| Crystal | Space group | Case | Method | Remark | Result |
|---|---|---|---|---|---|
| V_O + H, one H captured by an O vacancy, in amorphous InGaSnZnO (In:Ga:Sn:Zn = 2:1:1:2) | - | mean over sites | r2SCAN | a learned potential made the glass; not checked against measurements; leaves out levels buried in the valence band, so may be too shallow; some of its traps are shallow in r2SCAN, and may ionise in a larger cell | occupied KS defect level relative to the CBM, charge state -1 -0.19 eV |
| elementary step CH3CH2OH* → CH3CH2O* + H* on Rh(111) precovered with 1.9 cyclopentadienyl groups per nm² | - | 1.57 nm² cell | harmonic transition-state theory on RPBE//rev-vdW-DF2 | - | log10 of the reverse rate coefficient in s⁻¹ per surface site at 300 °C, for unit coverages of the reacting species 6.8 |
| gaseous ScCl2(SMe) | - | name: dichloro(methanethiolato)scandium | binary-encounter-Bethe (BEB) theory on G0W0 levels//ωB97X-D3(BJ) | not checked against measurements | Maxwellian electron-impact ionization rate coefficient at Te = 2 eV 5e-16 m³/s; Maxwellian electron-impact ionization rate coefficient at Te = 3 eV 4.2e-15 m³/s; Maxwellian electron-impact ionization rate coefficient at Te = 5 eV 2.7e-14 m³/s; Maxwellian electron-impact ionization rate coefficient at Te = 10 eV 1.3e-13 m³/s |
| initially unpassivated palladium (111) surface with oxygen adsorbed to an areal density of 7.6 atoms/nm² | - | reaction H2O(g) → O(surface) + H2(g), 0.79 nm² cell | r2SCAN+rVV10 | this method missed its lab check; a rebuilt layer, which a real surface needn't reach; its electronic state is in doubt; r2SCAN+rVV10's magnetism here may be an artefact | cumulative average reaction energy up to this coverage, starting from zero 1.37 eV |
| inward diffusion of O at the Al/Ru-terminated RuAl(110) surface | - | the most weakly bound atom of an adsorbed layer of 10.5 O atoms/nm² (8 per cell), with the others left on the surface, from its most stable site on the surface to that up to 2.15 Å deep | BEEF-vdW on rescaled rev-vdW-DF2 geometries | not checked against measurements; the saddle leads to a state with another adatom moved | overall barrier height excluding zero-point energy 1.23 eV |
| hydroxylated α-cristobalite SiO2(101) (single silanols, 4.9 OH/nm²) | - | reaction O-SnBr3* + NH3 → O-SnBr2(NH2)* + HBr (co-reactant's ligand exchange; following O-H* + SnBr4 → O-SnBr3* + HBr; the grafted Sn is bonded to one O of the surface), 1.63 nm² cell | transition-state theory on HSE06-D3(BJ)//r2SCAN+rVV10 with a CCSD(T) cluster correction | r2SCAN+rVV10 missed its lab check on barriers; the products lie above the transition state | log10 of the reaction rate per free site (s⁻¹) from the gas phase at 1 Torr and 200 °C -2.4; log10 of the reaction rate per free site (s⁻¹) from the gas phase at 1 Torr and 300 °C -1.8; log10 of the reaction rate per free site (s⁻¹) from the gas phase at 1 Torr and 400 °C -1.4; log10(kf/s⁻¹) at 100 °C starting from the adsorbed pre-reaction complex -6.1; log10(kf/s⁻¹) at 200 °C starting from the adsorbed pre-reaction complex -2.2; log10(kf/s⁻¹) at 300 °C starting from the adsorbed pre-reaction complex 0.4 |
| reaction H2O* + O* → 2 OH* on Al/Rh-terminated RhAl(110) precovered with 6.9 Al(CH3) per nm² | - | 1.01 nm² cell | rev-vdW-DF2 | this method missed its lab check on clean surfaces' barriers; the surface itself rearranges; the layer rearranges into a higher form than its reference, and a lower one may exist; an adsorbed state may be short-lived | reverse activation barrier from the separately adsorbed products 1.18 eV |
| diffusion of the pair of substitutional S and a vacancy on Si sites along the Σ3 (112)[1-10] symmetric tilt grain boundary in fluorite CoSi2 | - | - | PBEsol | not checked against measurements | defect formation energy at the boundary minus that of the same defect in bulk CoSi2 -0.93 eV |
| rhombohedral lanthanum aluminate | No. 167 | silicon substituting for lanthanum | r2SCAN with HSE06 band edges | r2SCAN misplaces the host's 4f levels; the host's gap may be too narrow; this method missed its lab check | (+/-) transition level above the valence band 3.50 eV; (+/-) transition level below the conduction band 1.82 eV |
| amorphous 1:2:1 indium-gallium-zinc oxide | - | O atom (bonded to 2 In and 1 Ga; 2.97 Å from the defect) at an O vacancy (charge 0; the missing O was bonded to 1 In and 2 Ga; nearest metals Ga at 1.5 Å, Ga at 1.8 Å, In at 2.9 Å, In at 2.9 Å and Zn at 3.2 Å) | r2SCAN | such values missed their lab check; a learned potential made the glass | ¹⁷O C_Q 4.37 MHz; EFG asymmetry parameter η 0.45 |
| cubic iron (Fe) | No. 229 | in shear on (112) along [11-1], other stresses relaxed | PBEsol | - | minimum phonon frequency over q-points commensurate with a small supercell at a shear strain of 21% (excluding acoustic modes at Γ, imaginary given as negative) 3.39 THz |
| clean Si(111)-2×2 with adatoms | - | reaction GaCH3(g) → GaCH3* (adsorption of a growth species), 1.54 nm² cell | RPBE//r2SCAN+rVV10 | not checked against measurements; includes a rearrangement of the surface | energy of the adsorbed system relative to the separated surface and adsorbate -1.58 eV |
| the reaction SiH2I2* → SiHI2* + H* on Si-terminated Mo3Si(110) precovered with 8.9 Cl per nm² | - | 1.35 nm² cell | RPBE//rev-vdW-DF2 | not checked against measurements; it may split as it lands; the surface itself rearranges | energy change of the surface reaction, each species adsorbed on its own 1.33 eV |
| hexagonal gallium nitride (GaN) | No. 186 | brittle cleavage along a (10-10) sheet of Y solutes occupying Ga lattice sites, wurtzite structure, 1.51 Y per nm² or 1 per 4 primitive cells of the plane, neutral cell, cut between atomic planes 1.84 Å apart, with Ga and N outermost on both sides | r2SCAN+rVV10 on r2SCAN geometries | not checked against measurements | relaxed ΔW_sep per Y atom (bulk-to-surface E_seg, negative if embrittling) -1.48 eV; relative change in relaxed W_sep vs. the pure crystal -8.7 %; Griffith work of fracture after relaxation (both fracture surfaces together) 3.77 J/m2 |
| the reaction CH3N(C)CHCNC* → CH3N(C)CHC* + CN* on Co(0001) | - | - | r2SCAN+rVV10//rev-vdW-DF2 | the same calculation in rev-vdW-DF2 missed its lab check | ETS − EIS, with the adsorbed reactant as initial state 0.49 eV |
| amorphous In-Zn mixed oxide with a molar In-to-Zn ratio of 1:1 | - | In atom (bonded to 5 O; 3.67 Å from the defect) at an O vacancy with one H 3.6 Å away (charge -1; as H on metal; the missing O was bonded to 1 In and 3 Zn; the metals nearest to the vacant site are In at 2.0 Å, Zn at 2.1 Å, In at 2.4 Å, In at 2.6 Å and Zn at 3.1 Å) | HSE06 on r2SCAN geometries | such values missed their lab check, which had only other elements; a learned potential made the glass; it may ionize in a larger cell; metals trap two of the electrons, and in HSE06 such forms are almost never as stable as charge +1 | ¹¹⁵In quadrupolar coupling constant C_Q -182 MHz |